formula & system & theory & bond-breaking Sb···N distance [Å] & Mayer bond order of the breaking Sb–N bond & bond-breaking B···H distance [Å] & Mayer bond order of the breaking B–H bond & forming Sb–H bond length [Å] & Mayer's bond order for the nascent antimony-hydrogen bond \\
\hline
transition state of the gas-phase ligand exchange Sb(N(CH3)2)3 + BH3 → SbH(N(CH3)2)2 + BH2N(CH3)2 & via the spin-singlet route & ωB97X-D3(BJ) & 2.61 & 0.18 & 1.43 & 0.41 & 1.82 & 0.52 \\